## NaCa2YFe2Nb2O12 [Cc]
r2SCANh results
maximum local moment m$_{max}$: 3.95 μB
μ$_{0M}$: 0.00 T
E(lowest non-FM order) − E(FM): -139 meV per magnetic atom

## TaSr$_2$P$_2$ [C2/m]
r2SCAN results
maximum local moment m$_{max}$: 0.19 μB
μ$_{0M}$: 0.00 T
magnitude of the spin polarisation of the Fermi-level density of states: 0.00 %
E(lowest non-FM order) − E(FM): -4 meV per magnetic atom

## BiMn$_6$Ba$_4$SbAs$_6$ [Immm]
r2SCAN results
maximum local moment m$_{max}$: 4.01 μB
μ$_{0M}$: 0.00 T
magnitude of the spin polarisation of the Fermi-level density of states: 0.00 %
E(lowest non-FM order) − E(FM): -396 meV per magnetic atom

## Li$_6$FeCrC$_2$O$_{14}$P$_2$ [Pm]
r2SCAN+U results
maximum local moment m$_{max}$: 3.41 μB
μ$_{0M}$: 0.00 T
E(lowest non-FM order) − E(FM): -3 meV per magnetic atom

## Fe$_3$Sc$_2$Si [P6$_3$/mmc]
PBEsol results
remark: the magnetic order is undecided
maximum local moment m$_{max}$: 1.45 μB
μ$_{0M}$: 0.00 T
magnitude of the spin polarisation of the Fermi-level density of states: 0.00 %
E(lowest non-FM order) − E(FM): -3 meV per magnetic atom

## Cu4VO4 [Cmcm]
r2SCAN+U results
maximum local moment m$_{max}$: 0.88 μB
μ$_{0M}$: 0.00 T
E(lowest non-FM order) − E(FM): -31 meV per magnetic atom

## GeTaSe$_4$ [Pm]
r2SCAN+rVV10 results
maximum local moment m$_{max}$: 0.37 μB
μ$_{0M}$: 0.00 T
magnitude of the spin polarisation of the Fermi-level density of states: 0.00 %
E(lowest non-FM order) − E(FM): -35 meV per magnetic atom

## MnV2F6 [P42/mnm]
r2SCAN+U results
maximum local moment m$_{max}$: 4.26 μB
μ$_{0M}$: 0.10 T
E(lowest non-FM order) − E(FM): -7 meV per magnetic atom

## Rh$_2$Mn$_2$S$_5$ [P3m1]
r2SCAN+U results
maximum local moment m$_{max}$: 4.39 μB
μ$_{0M}$: 0.00 T
E(lowest non-FM order) − E(FM): -56 meV per magnetic atom

## VSnO$_3$F [P2$_1$]
r2SCAN+rVV10 results
maximum local moment m$_{max}$: 1.45 μB
μ$_{0M}$: 0.00 T
E(lowest non-FM order) − E(FM): -4 meV per magnetic atom

## Y$_2$Eu$_2$Se$_5$ [Pbam]
r2SCAN results
remark: the magnetic order is undecided
maximum local moment m$_{max}$: 6.86 μB
μ$_{0M}$: 0.64 T
magnitude of the spin polarisation of the Fermi-level density of states: 84 %
E(lowest non-FM order) − E(FM): 0.0 meV per magnetic atom

## ScCoNiF$_7$ [P2$_1$2$_1$2]
r2SCAN+U results
maximum local moment m$_{max}$: 2.65 μB
μ$_{0M}$: 0.00 T
E(lowest non-FM order) − E(FM): -16 meV per magnetic atom